RPBE//rev-vdW-DF2 predicts that the reaction Ru(cymene)(chd)* → Ru(chd)* + cymene* on Ru(0001) (chd: 1,3-cyclohexadiene, cymene: p-cymene) (remark: this method puts whole depositions too far uphill) has a reaction energy for separately adsorbed reactants and products of -2.27 eV.

RPBE//rev-vdW-DF2 gives the step BF* + H* → HF* + B* on the (111) facet of Mo (remark: not checked against measurements) a reaction energy for separately adsorbed reactants and products of 1.29 eV.